First-principles data

Formula & Space group & System & Theory & Remark & Result \\
\hline
zinc-blende ZnS & - & Ge on the Zn site (Ge$_\text{Zn}$), substituted fraction x = 1/16 & r2SCAN+rVV10 & - & ΔE$_{sub}$ 2.8 eV \\
Rh2NiAl4 & R-3m & - & PET-OMat-S (machine-learned potential) & - & atomic volume 14 Å³/atom \\
Al$_{4}$Ga$_{2}$As$_{3}$Sb$_{3}$ & P3m1 & neutral antisite Ga on the As sublattice (Ga$_\text{As}$) (next to 1 Al and 3 Ga), cell size N$_{atoms}$ = 48 & HISS & doubtful & total magnetic moment per cell 2 Bohr magnetons \\
ZnCaPH & P6$_{3}$mc & (11$\bar{2}$0) slab, d$_{slab}$ = 6.0 Å & HISS & - & E$_{vac}$ − E$_{VBM}$ 5.0 eV \\
Ag2FeSnS4 & Fmm2 & Al substituting for Sn, 1 in 4 & DFT-r2SCAN & doubtful: it includes the strain energy of another functional's geometry & ΔE$_{sub}$ -1.9 eV \\
Sc2ZrGaN & P4/mmm & neutral Zr vacancy, 30-atom cell, from the pure elements & mBEEF & doubtful: it includes the strain energy of another functional's geometry & defect formation energy 1.4 eV \\
In$_{2}$Ga$_{6}$As$_{6}$BiP & Pm & - & r2SCAN-L & doubtful: it includes the strain energy of another functional's geometry & energy relative to the composition-weighted average of InGa$_{3}$As$_{3}$P and InGa$_{3}$As$_{3}$Bi in their R3m forms 13.88 meV atom⁻¹ \\
CaPdPtGe2 & I-4m2 & (100) surface, 8.6 Å film & DFT (LDA) & - & calculated band gap E$_{g}$ 0.0 eV \\